compound & space group & functional & energy of mixing from CaSnO3 and MgSnO3 in the R-3 structure [meV/atom] \\
\hline
Ca1 Mg1 O6 Sn2 & R3, no. 146 & PBEsol & 11.93 \\